Computed values

PbV(PO4)2 [C2/m] | r2SCAN+U | nearest neighbours (P–O): 1.51 Å | nearest neighbours (V–O): 1.83 Å | nearest neighbours (Pb–O): 2.61 Å
Sr6IrBi2 [P-62m] | r2SCAN+rVV10 | nearest neighbours (Sr–Ir): 3.18 Å | nearest neighbours (Sr–Bi): 3.41 Å
Ca2NpVO6 [P21/c, #14] | r2SCAN | nearest neighbours (V–O): 1.98 Å | nearest neighbours (Np–O): 2.10 Å | nearest neighbours (Ca–O): 2.33 Å
C11H12ClNO3 [P-1, #2] | r2SCAN+rVV10 | nearest neighbours (C–H): 1.08 Å | nearest neighbours (O–N): 1.23 Å | nearest neighbours (C–C): 1.38 Å | nearest neighbours (C–O): 1.42 Å | nearest neighbours (C–Cl): 1.82 Å